HSE06 gives hafnium molybdenum carbide (Hf3MoC4) [Cmmm] a softest optical mode frequency at q = 0 (negative if unstable) of 107.2 cm⁻¹.
r2SCAN gives ordered Mg0.25Cd0.75S [P-4m2] a theoretical band gap Eg of 2.00 eV.
r2SCAN gives chalcopyrite zinc tin diarsenide [I-42d] a maximum zone-centre phonon frequency ω_max of the modelled cell of 236.0 cm⁻¹.
HSE06 gives ordered MgSe0.6Te0.4 [R3m] an E_form of -1.24 eV atom⁻¹.
optPBE-vdW gives Sc2Se3 [R-3m] an E_form of -1.71 eV atom⁻¹.
HSE06 gives In7PAs6 [R3m] (uniaxial [11-20] strain of -2%) an average volume per atom of 27.8 Å³/atom.
BLYP predicts that the Zr-Ag-Ga compound Zr6AgGa [Pm-3] has an average volume per atom of 22.1 Å³/atom.
r2SCAN predicts that vanadium ruthenium boride (VRu3B) [Pm-3m] has an E_form of -0.06 eV atom⁻¹.
PBEsol predicts that ordered Mg0.5Cd0.25Zn0.25Se [Cm] ((001) biaxial strain, ε = +0.8%) has an average volume per atom of 25.8 Å³/atom.
HSE06 gives CaInO2I [C2/m] a theoretical min. direct gap of 3.046 eV.
LDA predicts that KCaI2Br [P1] ((001) biaxial strain, ε = +3%) has a theoretical min. direct gap of 3.633 eV.
PBEsol predicts that YBiO2S [P3m1] has a softest optical mode frequency at q = 0 (negative if unstable) of 95.48 cm⁻¹, an ε∞ (isotropic average) of 7.422, a directionally averaged long-wavelength refractive index of 2.724 and a ne − no of 0.000.
WC gives RbMgCl3 (rubidium magnesium trichloride) [Pm-3m] ((110) biaxial strain, ε = -0.5%) (remark: without LO-TO splitting) a top zone-centre optical mode of 301 cm⁻¹.
r2SCAN predicts that HfSi5Mo2Ru4 [I4/mmm] has an average volume per atom of 13.6 Å³/atom.
MS1 gives the Nb-Ta-Mo compound NbTa2Mo6 [P-31m] an average volume per atom of 16.2 Å³/atom.
Stillinger-Weber (force field) predicts that HgZn5S3Se3 [P3m1] has a G_Hill of 30.93 GPa, an E_VRH of 81.68 GPa, an elastic stiffness c11 of 114.4 GPa, an elastic stiffness c12 of 54.29 GPa, an elastic stiffness c13 of 53.51 GPa and an elastic stiffness c33 of 132.8 GPa.
AM05 predicts that ordered Mg0.8Cd0.2O [C2/m] has an average electron effective mass of 0.30 m₀.
PBEsol gives SrNiTeO6 [P312] an E_form of -1.54 eV atom⁻¹.
LDA predicts that sodium cadmium tin telluride (Na2CdSnTe4) [I-4] has a harmonic average of the effective mass of holes over crystal directions of 0.360 m₀.
rVV10 predicts that the Y-La-Al compound YLa2Al2 [Cmmm] has a theoretical band gap Eg of 0.00 eV.
PBEsol predicts that MnFe2ZnN [P4/mmm] (-1% biaxial strain in the (110) plane) has a density of states N(E) averaged over approximately EF ± 0.2 eV of 0.788 states/eV per atom, a spin polarisation of the electronic states near the Fermi level of -11.19 %, a maximum local spin moment of 1.229 μ_B, an E_strained − E_unstrained of 2.622 meV/atom and a mean in-plane stress (negative in compression) of -4.275 GPa.
r2SCAN gives akimotoite (MgSiO3) [R-3] (-1.5% uniaxial strain along [1-100]) a unit-cell edge length a of 4.684 Å, a unit cell dimension c of 13.59 Å, a mass per unit volume of 3.835 g/cm^3, a nearest-neighbor distance averaged over all atoms of 1.803 Å, a shortest Mg–neighbor distance in the first coordination shell of 1.981 Å and a maximum first-shell bond length around magnesium of 2.179 Å. As measured, unstrained MgSiO3 (akimotoite (ilmenite type), R-3) has a = 4.746, c = 13.511 Å (298 K, X-ray diffraction). As measured, unstrained MgSiO3 (ilmenite type, R-3) has a density of 3.81 g/cm³ (from unit cell).
MACE-MPA-0 (machine-learned potential) gives the La-Cu-Ga compound LaCu2Ga [R-3m] an elastic stiffness c44 of 22.26 GPa, a VRH Poisson's ratio of 0.303, a longitudinal acoustic velocity (polycrystalline average) of 3.847 km s⁻¹, a polycrystalline transverse sound velocity of 2.046 km s⁻¹ and a θD from elastic constants of 251.1 K.
HSE06 predicts that Al2Ga2GeO8 [C2/m] has a theoretical band gap Eg of 5.11 eV.
PBEsol predicts that Be2Zn4Se4STe [P1] has a theoretical band gap Eg of 1.65 eV.
HSE06 predicts that LaGeNO2 [Imma] has a theoretical min. direct gap of 2.242 eV and a harmonic average of the effective mass of holes over crystal directions of 0.804 m₀.
DD-RSH-CAM predicts that barium silver arsenide (Ba2AgAs) [R-3m] (in the unit cell of Ba2AgP) has a theoretical min. direct gap of 1.151 eV.
AM05 predicts that ordered Sr0.5Ca0.5AuGa [P-3m1] (remark: doubtful: it includes the strain energy of another functional's geometry) has an E_form of -0.65 eV atom⁻¹.
PET-OMAD-S (machine-learned potential) gives the Li-Y-Zn-Al compound LiY4Zn2Al [R-3m] an average volume per atom of 22.6 Å³/atom.
PET-OMat-S (machine-learned potential) predicts that ordered GaP0.25As0.5Sb0.25 [R3m] has an E_form of -0.26 eV atom⁻¹.
non-SCC DFTB (tight binding) predicts that β-cristobalite silicon dioxide [I-42d] (+4.5% [110]/[001] shear strain) has an E_strained − E_unstrained of 2.300 meV/atom and a σ_shear of 1.210 GPa.
PBEsol predicts that TiCuSiP [P4/nmm] has a G_Hill of 95.07 GPa, an E_VRH of 235.7 GPa, an elastic stiffness c11 of 287.5 GPa, an elastic stiffness c12 of 114.3 GPa, an elastic stiffness c13 of 92.11 GPa and an elastic stiffness c33 of 208.2 GPa.